{"formula": "BaRuF6", "sg": "R-3m", "xc": "r2SCAN", "mean electron mass [electron masses]": 36.00}
{"formula": "monoclinic metaboric acid (HBO₂)", "xc": "r2SCAN+rVV10", "elastic constant (C11) [GPa]": 84.6, "elastic constant (C12) [GPa]": 22.6, "elastic constant (C13) [GPa]": 31.9, "elastic constant (C22) [GPa]": 117, "elastic constant (C23) [GPa]": 17.4, "elastic constant (C33) [GPa]": 28.9}
{"formula": "cobalt dioxide (CoO₂)", "sg": "#12", "xc": "r2SCAN+U+rVV10", "net moment [μB per atom]": 0.0}
{"formula": "La₂MgCu₃Ge₄ (lanthanum magnesium copper germanide)", "sg": "#115", "xc": "r2SCAN", "field gradient Vzz (La) [×10²¹ V/m²]": 6.47, "field gradient's asymmetry (La)": 0.05, "quadrupole coupling size (La) [MHz]": 32.2, "highest NQR line (La) [MHz]": 6.90, "field gradient Vzz (Mg) [×10²¹ V/m²]": -0.63, "field gradient's asymmetry (Mg)": 0.00}
{"formula": "ScRhP (scandium rhodium phosphide)", "sg": "#189", "xc": "r2SCAN", "energy of formation [eV per atom]": -1.4}
{"formula": "CsLi2HoI6", "sg": "R-3", "xc": "r2SCAN+rVV10", "remark": "4f levels left out", "calculated band gap [eV]": 3.8}
{"formula": "Y₂IrSb (yttrium iridium antimonide)", "sg": "#38", "xc": "r2SCAN", "states at the Fermi level per eV per atom of its element (Y 4d)": 0.25, "states at the Fermi level per eV per atom of its element (Ir 5d)": 0.33, "states at the Fermi level per eV per atom of its element (Sb 5s)": 0.008, "states at the Fermi level per eV per atom of its element (Sb 5p)": 0.28}
{"formula": "YBiTe (yttrium bismuth telluride)", "sg": "#139", "xc": "r2SCAN+rVV10", "states at the Fermi level per eV per atom of its element (Y 4d)": 0.056, "states at the Fermi level per eV per atom of its element (Bi 6s)": 0.019, "states at the Fermi level per eV per atom of its element (Bi 6p)": 0.20, "states at the Fermi level per eV per atom of its element (Te 5s)": 0.00, "states at the Fermi level per eV per atom of its element (Te 5p)": 0.055}